Calculated properties

formula  symmetry  case  method  remark  ionisation energy [eV]
Hf2PSeSCl  -  2D slab  GGA-PBE  doubtful  5.3
Na3AsS4  P-421c  (001) surface, 7.2 Å film  rev-vdW-DF2  -  6.4
ordered W0.5Mo0.5O2  Cm  2D slab, 1 layer  r2SCAN+rVV10  -  6.9
AgCl  -  (001) film, about 11 Å thick, with Li for the outermost Ag  r2SCAN+rVV10  -  5.5
MgS2 (11-20)  R-3m  21.9 Å film  r2SCAN+D4  -  5.3
ZrO2  P42/nmc  (100) surface, 5.4 Å film  GGA-PBEsol  -  4.7
SnBiSbS4  -  neutral Bi-on-Sb antisite in a sheet, 28-atom cell  DFT-LDA  doubtful  6.0
ThSiO4  I41/amd  (110) surface, 10.1 Å film  r2SCAN meta-GGA  -  7.3